DFT results

compound; case; method; remark; result
gaseous GaMe2(vinyl); -; PBE0-D3(BJ); -; "shortest center-to-ligand Ga-C distance 1.950 Å; longest Ga–C coordination distance at the Ga center 1.961 Å; IAO atomic charge at the Ga center 0.91 e; Bader charge of the central Ga atom 1.33 e"
amorphous AlOF; reaction Al(NMe2)* + F* + Ga(NMe2)3(g) → Al(NMe2)2* + GaF(NMe2)2(g) at a top Al atom (originally bonded to 4 F and 2 O), in a rebuilt form of the surface, 1.39 nm² cell; r2SCAN+rVV10; "not checked against measurements; one site of one small amorphous model"; ΔE_rxn for the ligand-uptake step 0.20 eV